Calculated properties

* pyrite-type platinum diphosphide, neutral P vacancy defect, 24-atom simulation cell: PBEsol (remark: doubtful) M_tot per cell 0.284 μ_B, largest local magnetic moment (spin contribution) 0.048 μ_B
* Pb3SSeTe (P3m1), (11-20) surface, 8.9 Å film: PET-OMAD-S (machine-learned potential) surface energy γ 0.32 J m⁻²
* L12 Fe₃Ni (111) surface (Pm3̄m, No. 221), 8.0-Å-thick slab: PET-OMat-S (machine-learned potential) surface energy γ 2.24 J m⁻²
* Ru-Cu-Al compound RuCuAl₄ (R3̄m, No. 166), neutral Al vacancy defect (10-fold site), 24-site supercell, all Δμ = 0 relative to the elemental phases: rVV10 (remark: doubtful: it includes the strain energy of another functional's geometry) E_form 2.01 eV
* Fe-Co-Ni compound Fe₂CoNi (Cmcm, No. 63), (001) surface, 8.2-Å-thick slab: PET-OMat-S (machine-learned potential) surface energy γ 2.07 J m⁻²
* LaTaO₄ (lanthanum orthotantalate) (C2/c, No. 15), (010) surface, 5.7-Å-thick slab: PBEsol average distance from each atom to its closest neighbor 1.930 Å, z_max − z_min of the slab's atomic positions 4.752 Å, shortest interatomic distance 1.836 Å
* Fe3Sn (Fm-3m): SevenNet-0 (machine-learned potential) (remark: without LO-TO splitting) highest Γ-point phonon frequency 182 cm^-1
* MnBi₂Se₄ (manganese bismuth selenide) (P1̄, No. 2), neutral Se vacancy defect (site 3 of 4), 28-atom simulation cell: PBE (remark: not the ground state) M_tot per cell 20 μ_B, largest local magnetic moment (spin contribution) 4.612 μ_B
* NbNO (110) surface (I4₁md, No. 109), 4.2-Å-thick slab: PBE ionization energy 5.55 eV
* In2AlP2As (P3m1), (11-20) surface, 8.3 Å film: PBE ionization energy 5.30 eV
* Cd₆S₅Se (P3m1, No. 156), As incorporated on the Se sublattice, 1 out of 4: PBEsol (remark: doubtful: the moment doesn't fit the electron count, so bands are partly filled on this k-mesh) M_tot per cell 0.556 μ_B, largest local magnetic moment (spin contribution) 0.145 μ_B
* NbMo₂S₆ (niobium molybdenum sulfide) (Cm, No. 8): PBE+D3(BJ) average layer-to-layer distance 5.820 Å